DFT results

Compound & Symmetry & Case & Theory & Result \\
\hline
D022 TaAl$_3$ & I4/mmm & substitutional Re on the Al site ($\mathrm{Re_{Al}}$) (site 1 of 2), 1 in 27 & DFT (r2SCAN) & length of lattice vector a 3.844 angstrom; lattice constant c 8.495 angstrom; average distance from the impurity site to the 12 nearest atoms 2.790 angstrom; relative change in volume per atom 0.299 % \\
B2 IrAl & Pm$\bar{3}$m & substitutional Pt on the Ir site ($\mathrm{Pt_{Ir}}$), 1 in 16 & DFT (r2SCAN) & length of lattice vector a 2.999 angstrom; average distance from the impurity site to the 8 nearest atoms 2.611 angstrom; relative change in volume per atom 0.499 % \\